Calculated properties

crystal, symmetry, theory, DOS near E_F (about ±0.4 eV) [states/eV per atom]
AlMgB4, #191, WC, 0.120